{"compound": "the reaction RhCp(CO)2* + O* → RhCp(CO)* + CO2* on Rh(100)", "method": "RPBE//rev-vdW-DF2", "remark": "an adsorbate's ring lies on the surface, and has nearly left its metal; only an estimate, as no saddle converged", "reaction barrier referenced to the separately adsorbed reactants [eV]": 1.08}